Calculated properties

r2SCAN+SOC run on Hf3WC4 (space group C2/m), (010) surface, 6.4 Å film (remark: doubtful: it includes the strain energy of another functional's geometry) finished: surface energy per unit area = 3.30 J m-2
r2SCAN+SOC run on GaRu3Sc4(10-10) surface (space group No. 166), 3.9 Å film (remark: doubtful: it includes the strain energy of another functional's geometry) finished: surface energy per unit area = 1.81 J m-2